Simulation summary

Q: What does r2SCAN+D3(BJ) give for CH<sub>3</sub>Cl<sub>3</sub>Sn in Pnma, #62 (pressurized to 6 GPa) (remark: doubtful)?
A: The hole effective mass (harmonic mean over directions) is 1.200 m_0.

Task: estimate the r2SCAN+D3(BJ) result for carbon diselenide in P4<sub>2</sub>/mnm, #136 (remark: doubtful).
Answer: effective mass of electrons 1.13 m_0

In the lab, unstrained Co (P63/mmc) shows a saturation moment per atom of 1.7 μB (0 K).
Q: What does TM give for hcp cobalt in P6<sub>3</sub>/mmc, #194 ([1-100] axis strained uniaxially by -0.8%)?
A: The total magnetic moment per atom is 1.61 μ_B/atom.

In the lab, unstrained AgGaO2 (β, cristobalite structure, Pna21) shows a band gap of 2.18 eV.
Q: What does HSE06 give for beta-silver gallium oxide (-1% isotropic strain within the (100) plane)?
A: The theoretical band-gap energy is 1.85 eV.

Q: What does LDA give for NbW3S3Se5 in P3m1 (at 1 GPa)?
A: The D(E) averaged from about 0.4 eV below to about 0.4 eV above E<sub>F</sub> is 0.230 states/eV per atom.

Q: What does EAM (force field) give for Ag<sub>4</sub>Au<sub>4</sub>Al in Cm, #8?
A: The mean atomic volume is 16.8 Å3/atom.

Task: estimate the PBEsol result for In<sub>3</sub>Al<sub>3</sub>P<sub>4</sub>As<sub>2</sub> in P3m1, #156 (+1% isotropic strain within the (0001) plane).
Answer: hole effective mass (harmonic mean over directions) 0.229 m_0, energy relative to the unstrained structure 2.018 meV atom⁻¹ and direction-averaged in-plane stress σ<sub>ip</sub> (positive for tension) 1.468 GPa

Q: What does PBEsol give for GeAs<sub>2</sub>S<sub>2</sub>Te<sub>2</sub> in Imm2, #44?
A: The mean atomic volume is 23.9 Å3/atom.